BaSrTiNbO₆ (F4̄3m) was studied in LDA, where its density of states within about 0.2 eV of the Fermi energy equals 0.208 states/eV per atom.
ZrNbSiC (P-6m2) was studied in r2SCAN+SOC, where its density of states within about 0.2 eV of the Fermi energy equals 0.460 states/eV per atom.